DFT results

According to HISS, a regular silicon-silicon bond near the interface of SiO₂ with (001) silicon (structural model 3) (1.6 Å into the Si from interface 1, total charge 0, reaction: Si-Si + H2S → Si-SH + H-Si) (remark: one path at one site in one model; an end point may not be fully relaxed; more than one step, with one saddle converged; not checked against measurements) has a forward barrier of 2.26 eV.

At the HSE06 level, an O vacancy near the interface of SiO₂ with the polar basal-plane faces of 4H-SiC, model 3 (5.6 Å into the amorphous SiO2 from interface 1, the Si face, (0001), of 4H-SiC against SiO2, total charge 0, reaction: Si-Si + H2 → Si-H + H-Si) (remark: one path at one site in one model; may include a change elsewhere in the stack; not checked against measurements) shows a forward barrier of 1.91 eV, a reverse barrier of 3.41 eV and a reaction energy (final less initial state) of -1.49 eV.

At the RPBE level, a regular Hf-O bond near the interface of amorphous-SiO₂-supported orthorhombic HfO₂(100) (0.6 Å into the orthorhombic HfO2 from interface 1, total charge 0, reaction: Hf-O + HF → Hf-F + H-O) (remark: one path at one site in one model; not checked against measurements) shows a forward barrier of 0.58 eV, a reverse barrier of 0.27 eV and a reaction energy (final less initial state) of 0.30 eV.

According to HSE06, the oxygen vacancy near the interface between Al₂O₃ and As-terminated GaAs(001) (2.2 Å into the amorphous Al2O3 from interface 1, the upper As-terminated (001) face of GaAs against Al2O3, total charge +1, reaction: H in the O vacancy → the vacancy + H on a nearby anion) (remark: one path at one site in one model; an end point may not be fully relaxed; more than one step, with one saddle converged; not checked against measurements) has a forward barrier of 1.94 eV and a reverse barrier of 0.43 eV.

According to RPBE, regular Si–O bond near the interface between amorphous SiO₂ and amorphous Al₂O₃ on top of it (0.4 Å into the amorphous Al2O3 from interface 1, total charge 0, reaction: Si-O + H2 → Si-H + H-O) (remark: one path at one site in one model; more than one step, with one saddle converged; not checked against measurements) has a forward barrier of 2.71 eV and a reverse barrier of 2.09 eV.